hybrid DFT (HSE06) predicts that MgSc2B6 (P6/mmm) (remark: doubtful: it includes the strain energy of another functional's geometry) has an energy of formation of -0.7 eV per atom.
hybrid DFT (HSE06) predicts that tetragonal Mg$_{8}$La (I4/mmm) (remark: doubtful: it includes the strain energy of another functional's geometry) has an energy of formation of -0.1 eV per atom.
rev-vdW-DF2 gives Ti substituting for Sb (site 2 of 3) in hexagonal Sb2Te (P-3m1) (1 in 24) a density of states within about 0.4 eV of the Fermi level of 0.313 states/eV per atom, a spin polarisation near the Fermi level of 24.63 %, a net spin moment of the cell of 0.899 μB and a largest spin moment on one atom of 0.786 μB.
PET-OMAD-S (machine-learned potential) gives the β-Ta$_{2}$N(11$\bar{2}$0) surface (10.5-Å-thick slab) a surface energy of 3.1 J/m².
DFT (LDA) predicts that tetragonal Fe$_{2}$PdPt$_{5}$ (I4/mmm) (remark: not the ground state) has an elastic Debye temperature of 332.2 K.
DFT (PBEsol) gives the tetragonal Pd$_{2}$Au$_{2}$Bi(100) surface (P4/mbm) (7.2-Å-thick slab) a density of states within about 0.2 eV of the Fermi level of 0.409 states/eV per atom.
hybrid DFT (HSE06) gives the rhombohedral Ga$_{3}$AlP$_{3}$Sb(11$\bar{2}$0) surface (R3m) (6.0-Å-thick slab) an ionization potential of 5.5 eV.
hybrid DFT (HSE06) predicts that the orthorhombic YbBr$_{2}$(001) surface (Pnnm) (10.6-Å-thick slab) (remark: 4f levels left out) has an ionization potential of 7.3 eV.
r²SCAN+D3(BJ)-ATM gives Te replacing Cl in monoclinic Cs$_{2}$HfF$_{4}$Cl$_{2}$ (C2/m) (1 out of 8) (remark: doubtful: it relaxed to a cell whose proportions differ from the given one's by over 8%) a calculated widest gap near the Fermi level of 3.357 eV and a calculated gap between filled and empty levels of 0.666 eV.
DFT (LDA) predicts that Ga replacing Ge in trigonal Ti$_{5}$Ge$_{3}$ (P$\bar{3}$1m) (1 out of 18) (remark: doubtful: it includes the strain energy of another functional's geometry) has a substitution energy of 0.6 eV.
PET-OMAD-S (machine-learned potential) gives monoclinic Y$_{5}$Pt$_{4}$ (C2/m) an energy of formation of -1.1 eV per atom.
BLYP gives Sb replacing As in tetragonal BaNbNiAs$_{2}$ (I$\bar{4}$m2) (1 out of 10) a density of states within about 0.4 eV of the Fermi level of 0.717 states/eV per atom.
PET-OMAD-S+D3(BJ) (machine-learned potential) gives tetragonal BaGaAlSe$_{4}$ (P4/nbm) a volume of 27 Å³ per atom.
DFT (PBEsol) predicts that the tetragonal AgCuGa$_{4}$(101) surface (P4/mmm) (13.7-Å-thick slab) has a density of states within about 0.2 eV of the Fermi level of 0.351 states/eV per atom.
DFT (r2SCAN) predicts that orthorhombic Mn$_{2}$Co$_{3}$Si (Cmmm) has a net moment of 1.5 μB per atom.
PET-OMat-S (machine-learned potential) gives the orthorhombic perovskite SmScO$_{3}$(100) surface (5.7-Å-thick slab) a surface energy of 1.1 J/m².
HSE03 gives a neutral Fe vacancy (site 1 of 5) in SrFe12O19 (P63/mmc) (64-atom cell) (remark: doubtful: the run may have ended in a false, metastable or unconverged electronic or spin state) a net spin moment of the cell of 100 μB and a largest spin moment on one atom of 4.202 μB.
DFT (r2SCAN) gives Hf replacing Mn in rhombohedral MnGa$_{4}$ (R$\bar{3}$m) (1 out of 6) a density of states within about 0.4 eV of the Fermi level of 0.226 states/eV per atom, a spin polarisation near the Fermi level of 9.55 %, a net spin moment of the cell of 1.256 μB and a largest spin moment on one atom of 1.593 μB.
DFT (PBEsol) gives monoclinic AuZn$_{5}$ (P2$_{1}$/m) a volume of 15 Å³ per atom.
r²SCAN-L predicts that the tetragonal CaPd$_{2}$Au$_{4}$(101) surface (I4/mmm) (12.7-Å-thick slab) (remark: doubtful: it includes the strain energy of another functional's geometry) has a surface energy of 1.0 J/m².
HISS+SOC predicts that the trigonal BaGaGeH(11$\bar{2}$0) surface (P3m1) (6.5-Å-thick slab) has a calculated band gap of 0.5 eV.
hybrid DFT (HSE06) gives the (010) surface of Sr3Al2Si2 (Immm) (4.8 Å film) (remark: doubtful: it includes the strain energy of another functional's geometry) a surface energy of 0.8 J/m².
HSE06+D3 predicts that a nanosheet of monoclinic SiTe (C2) (3L) has a calculated band gap of 1.0 eV. As measured, bulk SiTe (amorphous) has an optical gap of 1.24 eV (mobility edge to mobility edge transition, pump-probe reflectivity).
r²SCAN+rVV10 gives Pb replacing Ru in pyrochlore Lu$_{2}$Ru$_{2}$O$_{7}$ (1 out of 8) a density of states within about 0.4 eV of the Fermi level of 0.185 states/eV per atom, a spin polarisation near the Fermi level of -97.22 %, a net spin moment of the cell of 14 μB and a largest spin moment on one atom of 1.357 μB.